First-principles data

crystal & space group & case & functional & remark & result \\
\hline
LaFeCoP2 & #119 & - & MACE-MPA-0 (machine-learned potential) & without LO-TO splitting & highest zone-center phonon frequency 368 cm-1 \\
MgAuSb & #216 & - & DFT (PBEsol) & - & phonon-limited resistivity at 300 K 19.5 μΩ cm \\
GaAl4As5 & #119 & - & r2SCAN meta-GGA & - & bulk modulus 76 GPa \\
Ce2O2Te & #164 & - & HSE06 hybrid DFT & - & formation energy -3.35 eV/atom \\
FrAu2CuSe2 & #12 & [010] axis strained by +2%, remaining dimensions unchanged & DSH & - & theoretical band gap 3.11 eV \\
V4Cr & #87 & - & HSE06 hybrid DFT & - & density of states within about 0.2 eV of the Fermi level 0.987 states/eV per atom \\
L12 TaIr3 & - & at 6 gigapascals & PET-MAD-S 1.6 (machine-learned potential) & without LO-TO splitting & highest zone-center phonon frequency 181 cm-1 \\
MgRuIrAl & #216 & - & PET-OMat-S (machine-learned potential) & - & shear modulus (Hill average) 81.71 GPa; Young's modulus (Hill average) 211.9 GPa; elastic constant C11 251.5 GPa; elastic constant C12 134.7 GPa; elastic constant C44 102.3 GPa; Poisson's ratio (Hill average) 0.297 \\